Simulation summary

Calculations on orthorhombic MgScGaS₄ [Pnma, #62] with r2SCAN yield a Ga–S nearest-neighbor distance of 2.24 Å, a Sc–S nearest-neighbor distance of 2.58 Å and a Mg–S nearest-neighbor distance of 2.59 Å.